Crystal & Case & Functional & Remark & E$_{b}$ = (E$_{slab}$ + n E$_{atom}$ − E$_{cluster}$/slab)/n [eV] \\
\hline
adsorbed Ni cluster of size n = 2 on Si(111) whose top Si atoms each carry one H & lowest-energy motif found, surface reactions not excluded & rev-vdW-DF2 & the same calculation in r2SCAN+rVV10 missed its lab check; it reacts with the surface, and a lower structure may well be missing; the program warned about an electronic state & 3.83 \\